At the PBEsol level, Ba4TeI4(010) (space group C2/m, No. 12) (9.7 Å film) shows an electronic DOS in a window of about ±0.2 eV centered on the Fermi energy of 0.636 states/eV per atom.